First-principles data

When CaMnBi2 [I-4m2] is calculated with PET-OMat-S (machine-learned potential), the C44 is 14.43 GPa, the Hill-averaged Poisson ratio is 0.308, the speed of sound (longitudinal, polycrystalline) is 2.884 km/s, the transverse acoustic velocity vT in polycrystalline form is 1.520 km/s and the Debye characteristic temperature from elastic data is 166.9 K. Experimentally, CaMnBi2 (P4/nmm) has a Debye temperature of 279 K (from Debye fit of unit-cell volume versus temperature, 5-295 K, X-ray powder diffraction).